When SiH₂I adsorbate on tetragonal MoSi₂(112) (Si termination) precovered with C₆H₆ at 1.8 nm⁻² (1.65 nm² cell) is calculated with optB88-vdW//rev-vdW-DF2 (remark: the same calculation in rev-vdW-DF2 missed its lab check on clean surfaces), the formation energy (against SiH4(g), HI(g) and H2(g)) is -1.70 eV.

We ran r2SCAN on a missing oxygen atom paired with a substitutional calcium impurity at the aluminum site in sapphire (alumina) (in its lowest form at each charge) (remark: not checked against measurements) and found that its relaxation volume (charge 0) is 8.7 Å³.